Se4TaW, sheet / rSCAN / calculated E_gap 0.0 eV